According to GGA-PBE, trigonal Al3SbAs2 [P3m1] has a CBM effective mass of 0.09 m0.
According to GGA-PBEsol, rhombohedral AgAlPt3O8 [R3m] (+1% equibiaxial strain in (0001)) has a CBM effective mass of 1.08 m0.